DFT results

Crystal; Symmetry; Theory; Unscreened Drude plasma frequency ħω_p [eV]; Smallest principal value of unscreened ħω_p [eV]; Lowest plasmon excitation energy [eV]; Plasmonic quality factor −ε_1/ε_2 at 633 nm; Solar absorptance at zero transmittance [%]; Light transmittance τ_v of a 10 nm layer [%]
WRhPt; I4mm; r²SCAN; 6.65; 3.73; 13.70; 0.50; 29; 14